With DFT-PBEsol, we obtain for a neutral Ag vacancy (5-fold site) in Sr2Ag3AlSn4 in P-4m2 (30-atom cell) a N(E) within ~0.4 eV of EF of 0.319 states/eV per atom.